Computed values

formula; system; theory; remark; electron-impact ionization rate coefficient (Maxwellian electrons, kT = 2 eV) [m³/s]; electron-impact ionization rate coefficient (Maxwellian electrons, kT = 3 eV) [m³/s]; electron-impact ionization rate coefficient (Maxwellian electrons, kT = 5 eV) [m³/s]; electron-impact ionization rate coefficient (Maxwellian electrons, kT = 10 eV) [m³/s]
gaseous SiCl(OMe)2; name: chlorodimethoxosilicon; binary-encounter-Bethe (BEB) theory on G0W0 levels//ωB97X-D3(BJ); not checked against measurements; 3.4e-16; 2.8e-15; 1.9e-14; 1e-13
gaseous InCl2(hmds); name: (bis(trimethylsilyl)amido)dichloroindium; binary-encounter-Bethe (BEB) theory on G0W0 levels//ωB97X-D3(BJ); not checked against measurements; 7.7e-16; 7.1e-15; 5e-14; 2.7e-13
gaseous ZrCl(NMe2)2; name: chlorobis(dimethylamido)zirconium; binary-encounter-Bethe (BEB) theory on G0W0 levels//ωB97X-D3(BJ); not checked against measurements; 1.7e-15; 9.2e-15; 4.6e-14; 2e-13
gaseous NbF5(NHMe2); name: (dimethylamine)pentafluoroniobium; binary-encounter-Bethe (BEB) theory on G0W0 levels//ωB97X-D3(BJ); not checked against measurements; 8.2e-17; 1.2e-15; 1.2e-14; 8.5e-14